Calculated properties

When SrCaZnSn (F-43m) is calculated with r2SCAN, the computed band-gap energy (incl. SOC) is 0.00 eV. When Sr2Pt2Ge (C2/c) is calculated with r2SCAN, the Bader volume averaged over Sr sites is 18.9 Å^3, the Bader volume averaged over Pt sites is 27.9 Å^3 and the Bader volume averaged over Ge sites is 23.4 Å^3. When Ca3Sm2PuN6 (C2/m) is calculated with HSE06 (remark: 4f levels left out), the computed bandgap is 1.36 eV. When CeMgAg (P-62m) is calculated with r2SCAN, the μ_0M_s is 0.22 T and the spin polarization at E$_F$ is 21 %. When BaFeRhAs$_2$ (I-4m2) is calculated with r2SCAN, the ⟨q$_{Bader}$⟩(Ba) is 1.32 e, the ⟨q$_{Bader}$⟩(Fe) is 0.58 e, the ⟨q$_{Bader}$⟩(Rh) is -0.40 e and the ⟨q$_{Bader}$⟩(As) is -0.75 e. When Ba2Cu2S3 (C2/m) is calculated with r²SCAN+rVV10, the modulus of rigidity (G) is 18.0 GPa, the Young's modulus (Y) is 48.2 GPa, the Poisson's ratio ν is 0.34, the crystal density is 4.65 g/cm3, the incompressibility K is 48.7 GPa and the elastic anisotropy (universal index) is 4.1. When Ni$_6$RhZn (P4/mmm) is calculated with r2SCAN, the maximum ρλ over the transport axes is 11.1 ×10⁻¹⁶ Ω m² and the spin polarisation of the current is 55 %. When LaAg(CO$_3$)$_2$ (C2/c) is calculated with r2SCAN (remark: elastically unstable), the elastic modulus c$_{46}$ is 6.6 GPa.